Within RPBE//rev-vdW-DF2, Al(CH₃CH(CH₂)CH₃)I* → Al(CH₃CH(CH₂)CH₃)* + I* on the Al-terminated D0_23-ZrAl₃(110) surface (remark: the top lies below the separated reactants or products) is found to have an activation barrier from the adsorbed reactant of -0.02 eV.
Within rev-vdW-DF2//r²SCAN+rVV10, the ligand transfer O* + PCl3 → O-PCl2* + Cl*, which hands Cl to a top Ti atom (originally bonded to 5 O) on TiO₂ (rutile, P4₂/mnm, clean (110) surface) (periodic surface cell, 1.15 nm² in area) (remark: not checked against measurements; its electronic state is in doubt; other bonds change too; sensitive to the slab's thickness) is found to have a reaction energy (from the separated reactants to the product) of -0.99 eV.